Formula & Space group & System & Method & Remark & Result \\
\hline
ordered Ta$_{1.5}$Nb$_{0.5}$Mn & Fmm2 & - & r2SCAN & - & density of states N(E) averaged over approximately E$_F$ ± 0.4 eV 1.121 states/eV per atom; highest Γ-point phonon frequency of the simulation cell 264.8 cm⁻¹; mixing enthalpy with respect to I4/mcm Nb$_2$Mn and I4/mcm Ta$_2$Mn 70.95 meV/atom \\
Zr$_2$Ti$_2$PdPt$_3$Si$_4$ & Fmm2 & - & r²SCAN+D3(BJ) & - & direction-averaged hole mass m$_h$ (harmonic mean) 0.607 mₑ; mixing enthalpy with respect to P$\bar{4}$m2 ZrTiPt$_2$Si$_2$ and P$\bar{4}$m2 ZrTiPd$_2$Si$_2$ 0.431 meV/atom \\
CuGa$_3$As$_2$Te$_2$ & P$\bar{4}$m2 & (110)-plane biaxial strain: +1% & PET-OMat-S+D3(BJ) (machine-learned potential) & - & mean atomic volume 25.1 A^3/atom \\
Ba$_2$PtAu & Amm2 & at the lattice parameters of Ca$_2$PtAu & PBEsol & without LO-TO splitting & highest phonon wavenumber at q = 0 (without LO–TO splitting) 164 cm⁻¹ \\
ordered Al$_{0.75}$Ga$_{0.25}$As$_{0.5}$Sb$_{0.5}$ & C2 & - & MACE-MPA-0 (machine-learned potential) & - & compression modulus 59 GPa \\
NaIrS$_2$ & P$\bar{3}$m1 & - & PBEsol & - & mean atomic volume 17.8 A^3/atom \\
MnIrPtAl & F$\bar{4}$3m & - & HSE06 & - & frequency of the lowest Γ-point optical mode (negative values denote imaginary frequencies) 143.8 cm⁻¹ \\
spinel zinc gallate & - & +3% strain applied along the [110] axis & r2SCAN & - & frequency of the lowest Γ-point optical mode (negative values denote imaginary frequencies) 125.7 cm⁻¹ \\
Zr$_2$TaN$_3$ & C2/m & - & PET-OMAD-S (machine-learned potential) & - & highest Γ-point phonon frequency of the simulation cell 561.5 cm⁻¹ \\
HfMnAu$_4$ & C2/m & - & optPBE-vdW & - & ΔH$_f$ -0.35 eV/atom \\
Ti$_2$CuSn & P4/mmm & - & AM05 & - & calculated energy band gap 0.00 eV \\
In$_2$NP & P3m1 & - & PET-OMAD-S (machine-learned potential) & without LO-TO splitting & highest phonon wavenumber at q = 0 (without LO–TO splitting) 524 cm⁻¹ \\
MgAg2GeSe4 & I-4 & -0.8% uniaxial strain along [100] & PBEsol & - & energy difference ΔE with respect to the unstrained lattice 0.127 meV/atom; uniaxial stress (tension positive) -0.199 GPa \\
Cu$_3$O & P$\bar{3}$1m & - & r2SCAN & - & frequency of the lowest Γ-point optical mode (negative values denote imaginary frequencies) 110.1 cm⁻¹ \\
CrAu$_2$Pd & P4/mmm & - & PBEsol & - & mean atomic volume 15.6 A^3/atom \\
RbScSe2 & R-3m & - & HSE06 & - & calculated E$_g$^dir 3.151 eV \\
ordered In$_{0.6}$Al$_{0.4}$Sb & I$\bar{4}$m2 & - & MACE-MPA-0 (machine-learned potential) & - & mean atomic volume 33.4 A^3/atom \\
HfPtSi & P-62m & - & rSCAN & doubtful: it includes the strain energy of another functional's geometry & ΔH$_f$ -1.11 eV/atom \\
TiSi2C3 & P3m1 & at 15 GPa & PBEsol & - & frequency of the lowest Γ-point optical mode (negative values denote imaginary frequencies) 112.6 cm⁻¹ \\
CaCuTeF & P4/nmm & (001)-plane biaxial strain: -0.75% & PBEsol & - & mean atomic volume 18.2 A^3/atom \\
tetragonal strontium titanate & I4/mcm & shear strain of +3.6% between the [110] and [001] directions & LDA & - & energy difference ΔE with respect to the unstrained lattice 5.045 meV/atom; shearing stress 4.060 GPa \\
In$_2$SnTe$_2$S$_3$ & P1 & - & r2SCAN & - & mean atomic volume 35.5 A^3/atom \\
Ta5W & C2/m & - & PET-MAD-S 1.6 (machine-learned potential) & - & mean atomic volume 17.7 A^3/atom \\
NiZnTe & P4/nmm & - & r2SCAN & - & mean atomic volume 17.4 A^3/atom \\